Simulation summary

Crystal & Symmetry & Functional & Result & experiment \\
\hline
SnO2 & Pmn2_1, #31 & DFT-PBEsol & crystallographic density Dx 7.320 g/cm^3; lattice parameter a 3.555 angstrom; b-axis length 5.402 angstrom; c 3.560 angstrom; mean distance d_avg of the 7 nearest atoms from the Sn site 2.217 angstrom & SnO2 (cassiterite, P42/mnm): density = 6.95 g/cm³ (single crystal) \\
ZnAu2SiS4 & Pmn21 & DFT-r2SCAN & crystallographic density Dx 6.045 g/cm^3; average nearest-neighbor distance ⟨dNN⟩ 2.218 angstrom; lattice parameter a 7.429 angstrom; b-axis length 7.087 angstrom; c 6.424 angstrom; mean distance d_avg of the 4 nearest atoms from the Au site 2.608 angstrom & - \\